crystal  space group  case  theory  result
ZrRuSi  Cc, monoclinic  neutral V_Si center (next to 3 Ru and 6 Zr), 36-atom host supercell  vdW-DF3-opt1  N(E) within ~0.4 eV of E_F 0.511 states/eV per atom
TiPt4Ni3Si8  Pm, monoclinic  Au_Pt center (site 2 of 4), 1/8 substitution  GGA-PBEsol  N(E) within ~0.4 eV of E_F 0.424 states/eV per atom
ordered Sn0.25Si0.25Ge0.5  P3m1, trigonal  -  revTPSS  N(E) within ~0.4 eV of E_F 0.120 states/eV per atom
NbW2Mo5  I4/mmm, tetragonal  -  rMS-RPBEl  N(E) within ~0.4 eV of E_F 0.488 states/eV per atom
Mg3Y3IrCuZn  P3, trigonal  -  HISS  N(E) within ~0.4 eV of E_F 0.644 states/eV per atom
ordered Ta0.5Nb1.5Au  Imma, orthorhombic  -  r2SCAN meta-GGA  N(E) within ~0.4 eV of E_F 0.722 states/eV per atom; excess enthalpy over a mechanical mixture of P4/nmm Nb2Au and P4/nmm Ta2Au 1.805 meV per atom
Mg3La3AuIn2  P31m, trigonal  Al_In center, 1/12 substitution  HSE06 hybrid DFT  N(E) within ~0.4 eV of E_F 0.689 states/eV per atom
IrAl3  P63/mmc, hexagonal  -  mTASK  N(E) within ~0.4 eV of E_F 0.151 states/eV per atom
HfPt5Al  P4/mmm  neutral Pt-on-Hf antisite, 28-atom cell  HSE06 hybrid DFT  N(E) within ~0.4 eV of E_F 0.371 states/eV per atom
CdSnGePAs  P1, triclinic  Te_As center, 1/7 substitution  optPBE-vdW  N(E) within ~0.4 eV of E_F 0.154 states/eV per atom
SrGaSi  P-6m2  Ge substituting for Ga, 1 in 8  GGA-PBEsol  N(E) within ~0.4 eV of E_F 0.387 states/eV per atom
4H-Ag  P63/mmc  -  GGA-PBEsol  N(E) within ~0.4 eV of E_F 0.282 states/eV per atom
La2Zn2Al3  Cmcm, orthorhombic  Y_La center (12-fold site), x_Y = 12.5%  HSEsol  N(E) within ~0.4 eV of E_F 0.395 states/eV per atom
Ni6Cu5Al  Immm, orthorhombic  Ag_Cu center (site 3 of 3), 1/15 substitution  r2SCAN meta-GGA  N(E) within ~0.4 eV of E_F 1.025 states/eV per atom
Pd3In  Pm-3m, cubic  Cr_In center, 1/8 substitution  v2-sregTM  N(E) within ~0.4 eV of E_F 0.762 states/eV per atom; degree of spin polarisation around E_F 10.12 %; largest atomic spin magnetic moment 2.861 μ_B
Ba2RhPdGa  P4/nmm, tetragonal  -  r2SCAN meta-GGA  N(E) within ~0.4 eV of E_F 0.409 states/eV per atom